Computed values

the study of a defect (r²SCAN, against HSE06's band edges) gives vanadium at the Al position in AlGaAsP (R3m) an energy of formation of the defect with the Fermi energy at the gap centre, in the growth limit that favours it of 1.55 eV.
the study of a defect (r²SCAN, against HSE06's band edges) gives the Ni_i defect in disilicon dinitride oxide (Cmc21) an energy of formation of the defect with the Fermi energy at the gap centre, in the growth limit that favours it of 3.26 eV and a midgap interstitial formation energy E_form relative to the elemental phase of 3.25 eV.
the study of a defect (r²SCAN+rVV10, against HSE06's band edges) gives the Sb_Te defect in ZnAg2GeTe4 (I-4) an energy of formation of the defect with the Fermi energy at the gap centre, in the growth limit that favours it of 1.43 eV.
the study of a defect (r²SCAN, against HSE06's band edges) predicts that the F_i defect in Hf3Sc4O12 (P-1) has an energy of formation of the defect with the Fermi energy at the gap centre, in the growth limit that favours it of 0.32 eV and a fluorine interstitial defect formation energy relative to the pure element, with the Fermi level at midgap of -2.82 eV.
the study of a defect (r²SCAN+rVV10, against HSE06's band edges) gives interstitial Be in BaBi2O4 (C2/m) an energy of formation of the defect with the Fermi energy at the gap centre, in the growth limit that favours it of 0.92 eV and a midgap interstitial formation energy E_form relative to the elemental phase of -2.83 eV.
the study of a defect (r²SCAN, against HSE06's band edges) gives the Bi_S defect in In2ZnAg2S5 (Cm) an energy of formation of the defect with the Fermi energy at the gap centre, in the growth limit that favours it of 1.55 eV.
the study of a defect (r²SCAN+rVV10, against HSE06's band edges) predicts that the O_i defect in Bi4SiSe7 (P-3m1) has an energy of formation of the defect with the Fermi energy at the gap centre, in the growth limit that favours it of 1.29 eV and a midgap interstitial formation energy E_form relative to the elemental phase of -3.19 eV.
the study of a defect (r²SCAN+rVV10, against HSE06's band edges) predicts that Te vacancy in YAgTe2 (P-421m) has an energy of formation of the defect with the Fermi energy at the gap centre, in the growth limit that favours it of 2.78 eV.
the study of a defect (r²SCAN, against HSE06's band edges, with one trapped carrier's self-interaction removed) predicts that interstitial Al in orthorhombic Y2TiO5 (Pnma) has an energy of formation of the defect with the Fermi energy at the gap centre, in the growth limit that favours it of -0.93 eV and a midgap interstitial formation energy E_form relative to the elemental phase of -1.98 eV.
the study of a defect (r²SCAN, against HSE06's band edges) gives the Mg_i defect in ordered Sn0.5Ge0.5O2 (Cmmm) an energy of formation of the defect with the Fermi energy at the gap centre, in the growth limit that favours it of 0.45 eV and a midgap interstitial formation energy E_form relative to the elemental phase of -3.13 eV.
the study of a defect (r²SCAN, against HSE06's band edges) predicts that Ag on In's site in InGa3N4 (Cm) has an energy of formation of the defect with the Fermi energy at the gap centre, in the growth limit that favours it of 4.57 eV.
the study of a defect (r²SCAN, against HSE06's band edges) predicts that interstitial Li in BiTaO4 (Pnna) has an energy of formation of the defect with the Fermi energy at the gap centre, in the growth limit that favours it of 0.08 eV and a midgap interstitial formation energy E_form relative to the elemental phase of -2.36 eV.
the study of a defect (r²SCAN, against HSE06's band edges) predicts that interstitial Se in Sr12Al14O33 (I-4) has an energy of formation of the defect with the Fermi energy at the gap centre, in the growth limit that favours it of 0.16 eV and a midgap interstitial formation energy E_form relative to the elemental phase of -0.45 eV.
the study of a defect (r²SCAN+rVV10, against HSE06's band edges) predicts that the Ni_i defect in As2Se2S (C2/m) has an energy of formation of the defect with the Fermi energy at the gap centre, in the growth limit that favours it of 1.28 eV and a midgap interstitial formation energy E_form relative to the elemental phase of 0.39 eV.
the study of a defect (r²SCAN, against HSE06's band edges) gives the Cl_i defect in LAMOX (P1) an energy of formation of the defect with the Fermi energy at the gap centre, in the growth limit that favours it of 1.44 eV and a midgap interstitial formation energy E_form relative to the elemental phase of 0.09 eV.
the study of a defect (r²SCAN+rVV10, against HSE06's band edges) gives the Sb_Te defect in Sc2GeTe4 (C2/m) an energy of formation of the defect with the Fermi energy at the gap centre, in the growth limit that favours it of 1.04 eV and a defect formation energy at mid-gap on the lowest-energy site under the most favorable growth conditions of 1.04 eV.
the study of a defect (r²SCAN, against HSE06's band edges) gives the Ga_Pt defect in pyrite platinum pernitride an energy of formation of the defect with the Fermi energy at the gap centre, in the growth limit that favours it of 0.98 eV.
the study of a defect (r²SCAN+rVV10, against HSE06's band edges) predicts that Li on Zn's site in Zn3TeSe2 (Cc) has an energy of formation of the defect with the Fermi energy at the gap centre, in the growth limit that favours it of 0.02 eV and a defect formation energy at mid-gap on the lowest-energy site under the most favorable growth conditions of 0.02 eV.
the study of a defect (r²SCAN+rVV10, against HSE06's band edges) predicts that the F_i defect in WSn3O6 (C2/c) has an energy of formation of the defect with the Fermi energy at the gap centre, in the growth limit that favours it of 0.85 eV and a midgap interstitial formation energy E_form relative to the elemental phase of -2.81 eV.
the study of a defect (r²SCAN, against HSE06's band edges, with one trapped carrier's self-interaction removed) gives the Tl_Hf defect in ordered Hf0.75Ti0.25O2 (I-42m) an energy of formation of the defect with the Fermi energy at the gap centre, in the growth limit that favours it of 1.10 eV.
the study of a defect (r²SCAN+rVV10, against HSE06's band edges) predicts that the F_i defect in diindium pentatelluride(I) has an energy of formation of the defect with the Fermi energy at the gap centre, in the growth limit that favours it of 0.59 eV and a midgap interstitial formation energy E_form relative to the elemental phase of -2.83 eV.
the study of a defect (r²SCAN, against HSE06's band edges) predicts that the Tl_Zn defect in Be3ZnSe4 (P-43m) has an energy of formation of the defect with the Fermi energy at the gap centre, in the growth limit that favours it of 1.66 eV.
the study of a defect (r²SCAN, against HSE06's band edges) gives the As_S defect in ordered Mg0.75Cd0.25S (P-43m) an energy of formation of the defect with the Fermi energy at the gap centre, in the growth limit that favours it of 2.07 eV.
the study of a defect (r²SCAN, against HSE06's band edges) predicts that the Na_i defect in anatase titania (I41/amd) has an energy of formation of the defect with the Fermi energy at the gap centre, in the growth limit that favours it of -0.16 eV and a midgap interstitial formation energy E_form relative to the elemental phase of -1.60 eV.